First-principles data

1. an adlayer of CHC on Ru(0001), 1.02 nm² cell: r²SCAN+rVV10//rev-vdW-DF2 (remark: lies above a mixture of thinner and denser layers in rev-vdW-DF2) E_f per adsorbate at 8.8 nm⁻² (average, referenced to CH₄(g) and H₂(g)) 3.20 eV
2. atomic oxygen adsorbed on the clean (111) facet of Ir, coverage of 0.98 nm⁻²: vdW-DF2 shortest O(adsorbate)-Ir(surface) bond length 2.08 Å
3. a-InGaZnO₄ model prepared by cooling at 270 K/ps, O atom (bonded to 2 In and 2 Zn; to 1 In and 2 Zn without the defect; 1.82 Å from the defect) at an O vacancy holding two H (charge +2; as one H on metal and a hydroxyl; the missing O was bonded to 1 In, 1 Ga and 2 Zn; nearest metals Ga at 1.8 Å, Zn at 2.1 Å, In at 2.3 Å, Zn at 2.5 Å and Zn at 3.3 Å): DFT (r2SCAN) (remark: such values missed their lab check; a learned potential made the glass; the sign means little, as η is near 1) ¹⁷O QCC (C_Q) -2.27 MHz, EFG asymmetry parameter η 0.96
4. the gas-phase reaction Al(iPr)3 + NH3 → Al(iPr)2(NH2) + C3H8: r²SCAN-D4//PBE0-D3(BJ) (remark: not checked against measurements) ΔH_rxn at 298 K -122.9 kJ/mol
5. α-cristobalite SiO2(101) with 4.9 NH2 per nm², band of the antisymmetric N-H stretch of weakly hydrogen-bonded NH2 bonded to Si (7 modes per cell) at the reacting site before the step N-H* + HfCl4 → N-HfCl3* + HCl, 1.6 nm² cell: DFT-PBEsol (remark: such values missed their lab check in r2SCAN+rVV10; one of several forms of this termination) ω_harm (intensity-weighted mean) 3501 1/cm
6. fcc Ir(111) / melt-quenched W₂C (≈ 10 Å) / fcc Ir(111) trilayer, lowest-energy of 3 small models, layers bottom-up, close-packed directions parallel, leads aligned: r²SCAN + Landauer transport (remark: this method missed its lab check on sharp joins of pure metals; a learned potential made the glass) specific resistance 2.86 fΩ m², average probability of electron reflection 84.5 %, Landauer–Büttiker conductance per unit area 0.2958 ×10¹⁵ S/m²
7. amorphous-phase Na₂Si₂O₅, reaction Si-O + H2O → Si-OH + H-O of one molecule with one Si-O bond, mean value for 3 representative bonds: PBE0-D3(BJ) on r²SCAN+rVV10 geometries (remark: the same calculation in r2SCAN+rVV10 missed its lab check on reaction energies; a learned potential made the glass; the search is unsure in glasses with a metal; at some sites the attacked bond doesn't fully break; at some sites it includes a lasting rearrangement of the glass) energy of reaction from the separated gas molecule and glass, negative when energetically favored 0.08 eV
8. LaIr₄B₄ (space group P4₂/n), r2SCAN-optimized geometry: HSE06 + Boltzmann transport with a constant mean free path (remark: not checked against measurements) orbital magnetoresistance with the field perpendicular to the current (three-axis average, field × mean free path = 100 T nm) 2.5 %, orbital magnetoresistance with the field perpendicular to the current (three-axis average, field × mean free path = 1000 T nm) 61 %, longitudinal orbital MR ratio [ρ(B) − ρ(0)]/ρ(0) at Bℓ = 100 T nm, three-axis mean 1.2 %, longitudinal orbital MR ratio [ρ(B) − ρ(0)]/ρ(0) at Bℓ = 1000 T nm, three-axis mean 35 %
9. single Mo adatom at a close-packed step on Mo(110) with Ru in every other edge site: transition-state theory on r²SCAN+rVV10 (remark: this method missed its lab check on barriers; the slab's magnetism may be an artefact; the added element's arrangement is assumed; the prefactor is assumed, and may be tenfold off) per-path rate constant for interlayer exchange down the step at 25 °C 3000 s⁻¹, per-path rate constant for interlayer exchange down the step at 100 °C 180000 s⁻¹, per-path rate constant for interlayer exchange down the step at 250 °C 1.9e+07 s⁻¹, per-path rate constant for interlayer exchange down the step at 400 °C 2.6e+08 s⁻¹
10. unsupported (001) nanosheet comprising 6 cationic layers of orthorhombic Pca21-Hf₀.₅Zr₀.₅O₂, HF coverage of 2 per 26 Å² on each side, polar axis along [001], Hf and Zr on alternating planes, faces identified by the as-cut polarization: LDA on r²SCAN+rVV10 geometries (remark: not checked against measurements; the film left that phase as it relaxed, and what it became depends on the search; sensitive to the arrangement of H) ΔE_vac (P+ surface minus P− surface) 0.00 eV
11. short-circuited TiN(111)/Hf₀.₅Zr₀.₅O₂(001)/TiN(111) capacitor with a polar Pca2_1 film and Ti-terminated electrodes, 8 cation planes thick, ordered alloy, rock-salt TiN strained to fit the film, abrupt single-domain model, polarization counted from cubic fluorite, with 1/6 O removed for each outermost cation at its top interface, polarized toward the top interface: TASK on r²SCAN+rVV10 geometries (remark: not checked against measurements; a band edge is near the Fermi level in r2SCAN+rVV10, so carriers may spill into the film; the reference film became distorted at an interface) n-type Schottky barrier shift at the top interface with respect to the stoichiometric case -0.33 eV
12. loss of O₂CH from Zn(O₂CH)₂ to give Zn(O₂CH) in the gas phase: PBE0-D3(BJ)//ωB97X-D3(BJ) (remark: not checked against measurements) ΔE_diss(0 K) 4.28 eV
13. TaN(001)/a-HfO₂/TaN(001) stack with 4.8 excess O nm⁻² and an interstitial H, 1.8 Å from the terminating plane of the electrode at interface 1, density per area 8.0×10¹³ cm⁻²: DFT-PBEsol (remark: one site in one model; not checked against measurements) defect formation energy for electrons exchanged with the electrode Fermi level, with respect to H₂ molecules 0.22 eV
14. bare (110) face of tungsten, reaction C6H6N* + NH3 → aniline + NH2* at a full inhibitor layer of aniline (bound by aniline → C6H6N* + ½ H2; 2.0 per nm²), 1.48 nm² supercell, gas pressure 10 Pa: transition-state theory on rev-vdW-DF2//r²SCAN+rVV10 (remark: r2SCAN+rVV10 missed its lab check on layers' densities and losses; a higher saddle may lie on the way; the reference surface relaxed to a lower form) Arrhenius activation energy of the reaction from the adsorbed state at 250 °C 0.51 eV, decadic logarithm of the rate coefficient in s⁻¹ for reaction out of the adsorbed state at 250 °C 7.0, log k_b (base 10, backward reaction, s⁻¹) at 250 °C 12.9, log10 of the fraction of impinging molecules that react at 250 °C -13.3
15. TaN(001)/amorphous Al₂O₃/TaN(001) with an excess of 4.8 O atoms nm⁻², Al atom (bonded to 4 O at 1.74 to 1.79 Å; 3.6 Å into the amorphous Al2O3 from the electrode's outer plane) in a stack: DFT (r2SCAN) (remark: one small model of the interface; the stack has a lower, rebuilt form) Al Bader charge (ground state) 2.58 e, on-site electron population difference, core-hole state minus ground state, in bands within ~1 eV of E_F 0.00
16. As substituting for In near the interface of Al₂O₃ with In-terminated InAs(001), 6.8 Å into the InAs from interface 1, the upper cation-terminated (001) face of InAs against Al2O3, at a site bonded to 4 As: TASK (remark: one site in one model; the same calculation in HSE06 missed its lab check) effective electron correlation energy, U_eff, of the defect in charge state +1 0.14 eV